Li₂TiCl₆ (space group C2/m, #12)
functional: r2SCAN+rVV10
ρ: 2.40 g/cm³
energy relative to competing phases: -3 meV/atom
atomization energy per atom: 3.78 eV atom⁻¹

Lu2HgS4 (space group P-1), (001) surface
functional: r2SCAN+rVV10
γ_surf: 0.21 J/m2

SrBe₂S₃ (space group Cmcm, #63)
functional: r2SCAN+rVV10
net magnetic moment μ: 0.00 Bohr magnetons per atom

40-nm-thick silicon with 6×10²⁰ P atoms/cm³ on a wafer with 1×10¹⁸ B atoms/cm³ following heat treatment at 1150 °C for 0.0016 s
functional: PBEsol
Rs: 129 Ω/sq
surface concentration of electrically active dopant: 31.9 10¹⁹ cm⁻³